First-principles data

At the optB88-vdW level, CrCo5 (space group P4/mmm) (remark: doubtful: it includes the strain energy of another functional's geometry) shows a relative energy E_rel (reference: Cmmm structure) of 18.65 meV per atom.

At the LDA level, Al1 Co3 Mo2 (space group #194) (remark: doubtful: it includes the strain energy of another functional's geometry) shows a relative energy E_rel (reference: Cmmm structure) of -42.03 meV per atom.

At the RPA@r2SCAN level, La1 Pd4 Zn1 (space group #187) shows a relative energy E_rel (reference: Cmmm structure) of 80.43 meV per atom.

At the HSE06 level, Ni5 Zn1 (space group #189) (remark: doubtful: it includes the strain energy of another functional's geometry) shows a relative energy E_rel (reference: Cmmm structure) of 55.60 meV per atom.

At the MACE-MPA-0 (machine-learned potential) level, hexagonal triuranium octaoxide (P-62m before relaxation) shows a relative energy E_rel (reference: Cmmm structure) of -0.47 meV per atom.